According to PBEsol + harmonic transition-state theory on rescaled r2SCAN geometries and vibrations, N migration by the interstitial mechanism in PtAl2 in Fm-3m (remark: not checked against measurements; the lowest interstitial has a host atom off its site, which may take a high barrier to reach; in the undisturbed crystal it would dissolve less, bind to vacancies much more strongly and perhaps move faster) has a log10 of the diffusivity in m²/s (100 °C) of -25.0, a log10 of the diffusivity in m²/s (400 °C) of -17.0, a log10 of the diffusivity in m²/s (800 °C) of -13.3, an activation energy of diffusion (Arrhenius slope at 400 °C) of 1.33 eV and a log10 of the diffusion prefactor D0 in m²/s (400 °C) of -7.0. According to r2SCAN+rVV10 + harmonic transition-state theory on rescaled r2SCAN geometries and vibrations, migration of the nitrogen interstitial in WC in P-6m2 (at rest N takes a site of C and pushes that atom out, in the fastest direction, nearly isotropic) (remark: not checked against measurements; a lower path may have been missed; most of the impurity would be trapped at vacancies, so a measured diffusivity would be lower) has a log10 of the diffusivity in m²/s (100 °C) of -38.7, a log10 of the diffusivity in m²/s (400 °C) of -23.9, a log10 of the diffusivity in m²/s (800 °C) of -17.0, an activation energy of diffusion (Arrhenius slope at 400 °C) of 2.47 eV and a log10 of the diffusion prefactor D0 in m²/s (400 °C) of -5.4. At the PBEsol + harmonic transition-state theory on rescaled r2SCAN geometries and vibrations level, I migration by the interstitial mechanism in Mo in Im-3m (remark: not checked against measurements; the small cell strains the interstitial, raising its energy; the small cell strains the saddle, raising its energy; most of the impurity would be trapped at vacancies, so a measured diffusivity would be lower) shows a log10 of the diffusivity in m²/s (100 °C) of -15.8, a log10 of the diffusivity in m²/s (400 °C) of -12.3, a log10 of the diffusivity in m²/s (800 °C) of -10.7, an activation energy of diffusion (Arrhenius slope at 400 °C) of 0.58 eV and a log10 of the diffusion prefactor D0 in m²/s (400 °C) of -8.0. According to PBEsol + harmonic transition-state theory on rescaled r2SCAN geometries and vibrations, Cl migration by the interstitial mechanism in TiAl in P4/mmm (in the slowest direction, within the (001) plane) (remark: not checked against measurements; run without spin, though r2SCAN would give the crystal moments; most of the impurity would be trapped at vacancies, so a measured diffusivity would be lower) has a log10 of the diffusivity in m²/s (100 °C) of -29.2, a log10 of the diffusivity in m²/s (400 °C) of -18.9, a log10 of the diffusivity in m²/s (800 °C) of -14.1, an activation energy of diffusion (Arrhenius slope at 400 °C) of 1.71 eV and a log10 of the diffusion prefactor D0 in m²/s (400 °C) of -6.1. At the PBEsol + harmonic transition-state theory on rescaled r2SCAN geometries and vibrations level, an extra C atom in amorphous W2C (mean over cells, no tunneling) (remark: not checked against measurements; an unconverged hop may be higher; mostly host atoms move at a saddle, so the prefactor is poor; exchange with the host's own atoms wasn't searched, and may be easier; for H in metallic glasses such barriers are mostly above the measured ones; a learned potential made the glass; may be off by several orders of magnitude) shows a log10 of the diffusivity in m²/s (25 °C) of -48.5, a log10 of the diffusivity in m²/s (100 °C) of -40.0 and a log10 of the diffusivity in m²/s (400 °C) of -25.0. According to PBEsol + harmonic transition-state theory on rescaled r2SCAN geometries and vibrations, migration of the argon interstitial in IrSi in Pnma (on the way Ar takes a site of Si and pushes that atom out, in the fastest direction, along [010]) (remark: not checked against measurements; the small cell strains the interstitial, raising its energy; the small cell strains the saddle, raising its energy; one saddle of the network is mostly a move of host atoms, with an assumed prefactor; a lower path may have been missed; most of the impurity would be trapped at vacancies, so a measured diffusivity would be lower) has a log10 of the diffusivity in m²/s (100 °C) of -33.8, a log10 of the diffusivity in m²/s (400 °C) of -22.0, a log10 of the diffusivity in m²/s (800 °C) of -16.5, an activation energy of diffusion (Arrhenius slope at 400 °C) of 1.97 eV and a log10 of the diffusion prefactor D0 in m²/s (400 °C) of -7.2. At the r2SCAN + harmonic transition-state theory on rescaled RPBE geometries and vibrations level, migration of the fluorine interstitial in Co in P63/mmc (ferromagnetic) (remark: not checked against measurements; this functional tends to overestimate metals' moments; most of the impurity would be trapped at vacancies, so a measured diffusivity would be lower) shows a log10 of the diffusivity in m²/s (100 °C) of -12.1, a log10 of the diffusivity in m²/s (400 °C) of -9.7, a log10 of the diffusivity in m²/s (800 °C) of -8.6, an activation energy of diffusion (Arrhenius slope at 400 °C) of 0.40 eV and a log10 of the diffusion prefactor D0 in m²/s (400 °C) of -6.7. At the RPBE + harmonic transition-state theory on rescaled r2SCAN geometries and vibrations level, an additional Ar atom in a-Ta2N (mean over cells, no tunneling) (remark: not checked against measurements; the glass itself settled at a site, which makes this unsure; the chain of hops may not join up in DFT; mostly host atoms move at a saddle, so the prefactor is poor; a most stable site has a host atom moved to another place, and a lower one may have been missed; leaves out a cell with no converged saddle; for H in metallic glasses such barriers are mostly above the measured ones; a learned potential made the glass; may be off by several orders of magnitude) shows a log10 of the diffusivity in m²/s (25 °C) of -92.2, a log10 of the diffusivity in m²/s (100 °C) of -75.1 and a log10 of the diffusivity in m²/s (400 °C) of -44.8. At the RPBE + harmonic transition-state theory on rescaled r2SCAN geometries and vibrations level, migration of the hydrogen interstitial in MoSi2 in I4/mmm (no tunneling, in the fastest direction, within the (001) plane) (remark: not checked against measurements) shows a log10 of the diffusivity in m²/s (100 °C) of -11.3, a log10 of the diffusivity in m²/s (400 °C) of -8.9, a log10 of the diffusivity in m²/s (800 °C) of -7.8, an activation energy of diffusion (Arrhenius slope at 400 °C) of 0.39 eV and a log10 of the diffusion prefactor D0 in m²/s (400 °C) of -6.0. At the r2SCAN + harmonic transition-state theory level, I migration by the interstitial mechanism in TiAlN2 in I41/amd (at rest I takes a site of N and pushes that atom out, in the fastest direction, within the (001) plane) (remark: not checked against measurements; the small cell strains the interstitial, raising its energy; the small cell strains the saddle, raising its energy; one saddle of the network is mostly a move of host atoms, with an assumed prefactor; a lower path may have been missed; most of the impurity would be trapped at vacancies, so a measured diffusivity would be lower; reaching this path from the most stable site may cost more) shows a log10 of the diffusivity in m²/s (100 °C) of -61.7, a log10 of the diffusivity in m²/s (400 °C) of -37.5, a log10 of the diffusivity in m²/s (800 °C) of -26.3, an activation energy of diffusion (Arrhenius slope at 400 °C) of 4.02 eV and a log10 of the diffusion prefactor D0 in m²/s (400 °C) of -7.4. At the RPBE + harmonic transition-state theory on rescaled r2SCAN geometries and vibrations level, migration of the hydrogen interstitial in WSi2 in I4/mmm (no tunneling, in the slowest direction, along [001]) (remark: not checked against measurements) shows a log10 of the diffusivity in m²/s (100 °C) of -15.0, a log10 of the diffusivity in m²/s (400 °C) of -10.7, a log10 of the diffusivity in m²/s (800 °C) of -8.7, an activation energy of diffusion (Arrhenius slope at 400 °C) of 0.71 eV and a log10 of the diffusion prefactor D0 in m²/s (400 °C) of -5.3. At the RPBE + harmonic transition-state theory on rescaled r2SCAN geometries and vibrations level, O migration by the interstitial mechanism in Ta5N6 in P63/mcm (in the fastest direction, along [001]) (remark: not checked against measurements; the real crystal is probably full of vacancies, unlike this ideal one; a lower path may have been missed; most of the impurity would be trapped at vacancies, so a measured diffusivity would be lower) shows a log10 of the diffusivity in m²/s (100 °C) of -28.7, a log10 of the diffusivity in m²/s (400 °C) of -18.5, a log10 of the diffusivity in m²/s (800 °C) of -13.8, an activation energy of diffusion (Arrhenius slope at 400 °C) of 1.69 eV and a log10 of the diffusion prefactor D0 in m²/s (400 °C) of -5.9. At the r2SCAN+rVV10 + harmonic transition-state theory on rescaled r2SCAN geometries and vibrations level, migration of the phosphorus interstitial in NbSi2 in P6222 (on the way P takes a site of Si and pushes that atom out, in the slowest direction, within the (001) plane) (remark: not checked against measurements; one saddle of the network is mostly a move of host atoms, with an assumed prefactor; most of the impurity would be trapped at vacancies, so a measured diffusivity would be lower) shows a log10 of the diffusivity in m²/s (100 °C) of -19.0, a log10 of the diffusivity in m²/s (400 °C) of -13.2, a log10 of the diffusivity in m²/s (800 °C) of -10.6, an activation energy of diffusion (Arrhenius slope at 400 °C) of 0.94 eV and a log10 of the diffusion prefactor D0 in m²/s (400 °C) of -6.2. At the PBEsol + harmonic transition-state theory on rescaled r2SCAN geometries and vibrations level, migration of the sulfur interstitial in TiSi2 in Cmcm (on the way S takes a site of Si and pushes that atom out, in the fastest direction, along [001]) (remark: not checked against measurements; an unconverged hop may be higher; most of the impurity would be trapped at vacancies, so a measured diffusivity would be lower) shows a log10 of the diffusivity in m²/s (100 °C) of -19.1, a log10 of the diffusivity in m²/s (400 °C) of -13.4, a log10 of the diffusivity in m²/s (800 °C) of -10.8, an activation energy of diffusion (Arrhenius slope at 400 °C) of 0.93 eV and a log10 of the diffusion prefactor D0 in m²/s (400 °C) of -6.4. According to RPBE + harmonic transition-state theory on rescaled r2SCAN geometries and vibrations, migration of the nitrogen interstitial in Os in P63/mmc (in the slowest direction, within the (001) plane) (remark: the same calculation in r2SCAN missed its lab check on diffusivities; reaching this path from the most stable site may cost more) has a log10 of the diffusivity in m²/s (100 °C) of -27.3, a log10 of the diffusivity in m²/s (400 °C) of -17.9, a log10 of the diffusivity in m²/s (800 °C) of -13.5, an activation energy of diffusion (Arrhenius slope at 400 °C) of 1.57 eV and a log10 of the diffusion prefactor D0 in m²/s (400 °C) of -6.1. According to PBEsol + harmonic transition-state theory on rescaled r2SCAN geometries and vibrations, migration of the fluorine interstitial in HfC in Fm-3m (at rest F takes a site of C and pushes that atom out) (remark: not checked against measurements; most of the impurity would be trapped at vacancies, so a measured diffusivity would be lower; reaching this path from the most stable site may cost more) has a log10 of the diffusivity in m²/s (100 °C) of -47.1, a log10 of the diffusivity in m²/s (400 °C) of -29.5, a log10 of the diffusivity in m²/s (800 °C) of -21.4, an activation energy of diffusion (Arrhenius slope at 400 °C) of 2.92 eV and a log10 of the diffusion prefactor D0 in m²/s (400 °C) of -7.7.